DFT results

crystal; space group; system; theory; result; observed
yttrium scandium aluminum garnet (Y3Sc2Al3O12); Ia-3d, #230; at the r²SCAN equilibrium geometry; DD-RSH-CAM with spin-orbit coupling; calculated band gap 7.73 eV; band gap 6.0 eV (garnet, 298 K)
alpha-nickel(II) sulfide; P63/mmc, #194; -; DFT-LDA; "elastic constant C33 268 GPa; elastic constant C44 12.3 GPa; elastic constant C66 28.1 GPa"; -